Calculated properties

Bi1 Mg1 Ni2 O6 (R3) by r2SCAN+U → log moment slope with log volume 0.54, hydrostatic bulk modulus 161 GPa
La2CoSnO6 (P21/c) by r2SCAN+U → log moment slope with log volume 0.02, hydrostatic bulk modulus 156 GPa
Ni4 Pt4 V3 (Immm) by r²SCAN → log moment slope with log volume 4.02, hydrostatic bulk modulus 245 GPa
marcasite-type cobalt diselenide by r²SCAN → log moment slope with log volume 1.20, hydrostatic bulk modulus 99.0 GPa
Co1 Ni1 Te2 (Ibam) by r2SCAN+rVV10 → log moment slope with log volume 1.03, hydrostatic bulk modulus 33.2 GPa
Ge2 Nb1 V2 Zr1 (P4mm) by r²SCAN → log moment slope with log volume 7.88, hydrostatic bulk modulus 156 GPa
Fe15Ni (Pm-3m) by r²SCAN → log moment slope with log volume 0.37, hydrostatic bulk modulus 199 GPa
C1 N3 Y8 (R-3m) by r2SCAN+rVV10 → log moment slope with log volume 5.10, hydrostatic bulk modulus 73.4 GPa
Ga2 Mn2 Sn1 (C2/m) by r²SCAN → log moment slope with log volume 0.94, hydrostatic bulk modulus 61.5 GPa
La3 Rh1 Sn3 (C2/m) by r²SCAN → log moment slope with log volume 0.24, hydrostatic bulk modulus 67.4 GPa
Au1 Sb2 Y6 (P-62m) by r2SCAN+rVV10 → log moment slope with log volume 0.60, hydrostatic bulk modulus 67.4 GPa
Al2 Co1 Fe1 Ir2 Zr2 (P-4m2) by r²SCAN → log moment slope with log volume 1.14, hydrostatic bulk modulus 197 GPa
HfCoRu2B (P4/mmm) by r²SCAN → log moment slope with log volume 2.64, hydrostatic bulk modulus 231 GPa
Ca5Zn2Al (I4/mcm) by r²SCAN → log moment slope with log volume -0.88, hydrostatic bulk modulus 30.7 GPa
Sr3AgO4 (P4/mmm) by r²SCAN → log moment slope with log volume 0.29, hydrostatic bulk modulus 94.3 GPa
Ca5 Ge2 P1 (I4/mcm) by r²SCAN → log moment slope with log volume -0.13, hydrostatic bulk modulus 43.9 GPa
B4 Ga3 O12 Sr1 (R32) by r²SCAN → log moment slope with log volume 0.17, hydrostatic bulk modulus 159 GPa
Gd1 Pd2 Si2 (I4/mmm) by r²SCAN → log moment slope with log volume 0.01, hydrostatic bulk modulus 137 GPa
Mn1 Nb1 Sb1 (F-43m) by r²SCAN → log moment slope with log volume 3.39, hydrostatic bulk modulus 109 GPa
C2 Ti1 V1 (P6_3/mmc) by r²SCAN → log moment slope with log volume 3.61, hydrostatic bulk modulus 281 GPa
Zr2FeCo2 (Immm) by r²SCAN → log moment slope with log volume 1.62, hydrostatic bulk modulus 143 GPa
Mo10 O30 Tl3 (C2/m) by r2SCAN+U → log moment slope with log volume 0.03, hydrostatic bulk modulus 34.7 GPa
Fe5 Zn4 (I4/mmm) by r²SCAN → log moment slope with log volume 0.70, hydrostatic bulk modulus 132 GPa
Mn1 Te4 V1 (P2/m) by r2SCAN+rVV10 → log moment slope with log volume 0.47, hydrostatic bulk modulus 31.8 GPa
In2 Ti3 Zn1 (P4/mmm) by r²SCAN → log moment slope with log volume 1.61, hydrostatic bulk modulus 105 GPa
Al2 La6 N1 (Fm-3m) by r²SCAN → log moment slope with log volume 0.29, hydrostatic bulk modulus 41.1 GPa
Mn1 Pd12 V3 (P4/mmm) by r²SCAN → log moment slope with log volume 1.17, hydrostatic bulk modulus 176 GPa
MoCoAs2 (P63/mmc) by r²SCAN → log moment slope with log volume 17.0, hydrostatic bulk modulus 170 GPa
Mn1 Mo4 Nb5 (P4/mmm) by r²SCAN → log moment slope with log volume 3.28, hydrostatic bulk modulus 190 GPa
Cu4 Mn1 (I4/m) by r²SCAN → log moment slope with log volume 0.37, hydrostatic bulk modulus 143 GPa
Al1 Mn1 Pd1 Rh1 (I-4m2) by r²SCAN → log moment slope with log volume 0.38, hydrostatic bulk modulus 177 GPa
Sc5Mg (Cm) by r²SCAN → log moment slope with log volume 0.57, hydrostatic bulk modulus 52.9 GPa